{"compound": "hexagonal Ta3AlC2", "space_group": "P6_3/mmc", "system": "partner: Ni(111)", "method": "PBEsol", "PBEsol-calculated adhesion work with the nickel (111) surface [J/m²]": 5.31}